DFT results

r2SCAN run on Co at the Σ9 (114)[1-10] symmetric tilt grain boundary in bcc W, substituting on the most open W site, one solute atom per 0.85 nm² (remark: this method missed its lab check) finished: segregation energy from a substitutional site in bulk W (negative if bound) = -0.05 eV